Computed values

Ba5Ge3F [I4/mcm]
functional: DFT (r2SCAN)
2p-projected electron count per F site in the occupied bands: 5.7
occupied F 2p band centre relative to EF: -6.62 eV

La3Au3Al [C2/m]
functional: DFT (r2SCAN)
5d-projected electron count per La site in the occupied bands: 2.2
occupied La 5d band centre relative to EF: -2.12 eV
4f-projected electron count per La site in the occupied bands: 0.2
occupied La 4f band centre relative to EF: -1.96 eV
5d-projected electron count per Au site in the occupied bands: 9.5
occupied Au 5d band centre relative to EF: -5.08 eV

TlIn3F10 [Pmma]
functional: DFT (r2SCAN)
6s-projected electron count per Tl site in the occupied bands: 1.9
occupied Tl 6s band centre relative to the VBM: -1.22 eV
6p-projected electron count per Tl site in the occupied bands: 0.4
occupied Tl 6p band centre relative to the VBM: -2.51 eV
5s-projected electron count per In site in the occupied bands: 0.4
occupied In 5s band centre relative to the VBM: -5.25 eV

C14H11N3O4 [P2_1]
functional: r2SCAN+rVV10
2p-projected electron count per C site in the occupied bands: 2.7
occupied C 2p band centre relative to the VBM: -4.72 eV
1s-projected electron count per H site in the occupied bands: 0.7
occupied H 1s band centre relative to the VBM: -6.13 eV
2p-projected electron count per O site in the occupied bands: 4.5
occupied O 2p band centre relative to the VBM: -3.02 eV

CeAgMnF6 [P-31c]
functional: r2SCAN+U
3d-projected electron count per Mn site in the occupied bands: 5.1
occupied Mn 3d band centre relative to the VBM: -3.09 eV
2p-projected electron count per F site in the occupied bands: 5.6
occupied F 2p band centre relative to the VBM: -5.44 eV

ScGaSn2 [P4/mmm]
functional: DFT (r2SCAN)
5s-projected electron count per Sn site in the occupied bands: 1.4
occupied Sn 5s band centre relative to EF: -7.23 eV
5p-projected electron count per Sn site in the occupied bands: 2.6
occupied Sn 5p band centre relative to EF: -3.60 eV

Ti3TaC4 [Pm-3m]
functional: DFT (r2SCAN)
3d-projected electron count per Ti site in the occupied bands: 2.7
5d-projected electron count per Ta site in the occupied bands: 3.7
2p-projected electron count per C site in the occupied bands: 3.4
occupied C 2p band centre relative to EF: -3.77 eV

Ni3Si2 [Cmcm]
functional: DFT (r2SCAN)
3d-projected electron count per Ni site in the occupied bands: 8.9
occupied Ni 3d band centre relative to EF: -2.58 eV
3p-projected electron count per Si site in the occupied bands: 3.0
occupied Si 3p band centre relative to EF: -4.99 eV

AgAsS2 [Cc]
functional: DFT (r2SCAN)
4d-projected electron count per Ag site in the occupied bands: 9.9
occupied Ag 4d band centre relative to the VBM: -3.21 eV
4s-projected electron count per As site in the occupied bands: 1.8
occupied As 4s band centre relative to the VBM: -10.73 eV
4p-projected electron count per As site in the occupied bands: 2.7
3p-projected electron count per S site in the occupied bands: 4.6

LiCaBiF6 [P-31c]
functional: DFT (r2SCAN)
6s-projected electron count per Bi site in the occupied bands: 1.9
occupied Bi 6s band centre relative to the VBM: -6.97 eV
6p-projected electron count per Bi site in the occupied bands: 0.9
occupied Bi 6p band centre relative to the VBM: -3.88 eV
2p-projected electron count per F site in the occupied bands: 5.7
occupied F 2p band centre relative to the VBM: -2.50 eV

CsCuF4 [I4/mcm]
functional: DFT (r2SCAN)
5p-projected electron count per Cs site in the occupied bands: 6.0
occupied Cs 5p band centre relative to the VBM: -4.29 eV
3d-projected electron count per Cu site in the occupied bands: 8.8
occupied Cu 3d band centre relative to the VBM: -2.06 eV
2p-projected electron count per F site in the occupied bands: 5.6
occupied F 2p band centre relative to the VBM: -1.84 eV

YZrGa [I4/mmm]
functional: DFT (r2SCAN)
4p-projected electron count per Ga site in the occupied bands: 2.6
occupied Ga 4p band centre relative to EF: -1.64 eV

HfSe [P63/mmc]
functional: DFT (r2SCAN)
5d-projected electron count per Hf site in the occupied bands: 3.3
occupied Hf 5d band centre relative to EF: -3.38 eV
4p-projected electron count per Se site in the occupied bands: 4.4
occupied Se 4p band centre relative to EF: -5.54 eV

CrPtGa [Cm]
functional: DFT (r2SCAN)
4p-projected electron count per Ga site in the occupied bands: 2.3
occupied Ga 4p band centre relative to EF: -4.24 eV

Cr2NiRh [Pmmn]
functional: DFT (r2SCAN)
3d-projected electron count per Cr site in the occupied bands: 5.0
occupied Cr 3d band centre relative to EF: -2.16 eV
3d-projected electron count per Ni site in the occupied bands: 8.8
occupied Ni 3d band centre relative to EF: -2.11 eV
4d-projected electron count per Rh site in the occupied bands: 8.3
occupied Rh 4d band centre relative to EF: -3.17 eV

Rb2GaNp3O12 [C2/m]
functional: r2SCAN+U
4p-projected electron count per Rb site in the occupied bands: 6.0
occupied Rb 4p band centre relative to the VBM: -9.41 eV
4s-projected electron count per Ga site in the occupied bands: 0.5
occupied Ga 4s band centre relative to the VBM: -6.98 eV
4p-projected electron count per Ga site in the occupied bands: 0.7
occupied Ga 4p band centre relative to the VBM: -4.01 eV

Tm5Sb3 [Pnma]
functional: r2SCAN+rVV10
5d-projected electron count per Tm site in the occupied bands: 2.2
occupied Tm 5d band centre relative to EF: -2.14 eV
5s-projected electron count per Sb site in the occupied bands: 1.4
occupied Sb 5s band centre relative to EF: -10.08 eV
5p-projected electron count per Sb site in the occupied bands: 3.7
occupied Sb 5p band centre relative to EF: -3.33 eV

La4Si2Sb [I-42d]
functional: DFT (r2SCAN)
5s-projected electron count per Sb site in the occupied bands: 1.5
occupied Sb 5s band centre relative to EF: -9.31 eV
5p-projected electron count per Sb site in the occupied bands: 3.6
occupied Sb 5p band centre relative to EF: -2.57 eV

HfCu2Zn10 [Fmmm]
functional: DFT (r2SCAN)
5d-projected electron count per Hf site in the occupied bands: 3.9
occupied Hf 5d band centre relative to EF: -2.02 eV
3d-projected electron count per Cu site in the occupied bands: 9.8
occupied Cu 3d band centre relative to EF: -3.43 eV
3d-projected electron count per Zn site in the occupied bands: 10
occupied Zn 3d band centre relative to EF: -7.73 eV

Ba2NpO5 [C2/c]
functional: r2SCAN+U
5p-projected electron count per Ba site in the occupied bands: 5.9
occupied Ba 5p band centre relative to the VBM: -10.52 eV
6d-projected electron count per Np site in the occupied bands: 1.7
occupied Np 6d band centre relative to the VBM: -2.79 eV
5f-projected electron count per Np site in the occupied bands: 3.6
occupied Np 5f band centre relative to the VBM: -1.12 eV

NiRh6Ga5 [Immm]
functional: DFT (r2SCAN)
4p-projected electron count per Ga site in the occupied bands: 2.1
occupied Ga 4p band centre relative to EF: -4.61 eV

PbMgSn2Br8 [P2/m]
functional: r2SCAN+rVV10
4p-projected electron count per Br site in the occupied bands: 5.5
occupied Br 4p band centre relative to the VBM: -2.38 eV

BaAg2Sb2 [P4/nmm]
functional: r2SCAN+rVV10
5p-projected electron count per Sb site in the occupied bands: 4.1
occupied Sb 5p band centre relative to EF: -2.63 eV

chalcopyrite-type AgFeS2
functional: DFT (r2SCAN)
4d-projected electron count per Ag site in the occupied bands: 9.8
occupied Ag 4d band centre relative to the VBM: -3.23 eV
3d-projected electron count per Fe site in the occupied bands: 6.2
occupied Fe 3d band centre relative to the VBM: -3.77 eV
3p-projected electron count per S site in the occupied bands: 4.9
occupied S 3p band centre relative to the VBM: -3.15 eV